{"formula": "PtZn7", "sg": "Fm-3m", "case": "point defect Ga_Pt, 1 in 4", "xc": "HSE06", "substitution energy [eV]": 2.11}
{"formula": "HfGe6C7", "sg": "Imm2", "xc": "PBEsol", "electron effective mass m* [m₀]": 0.38}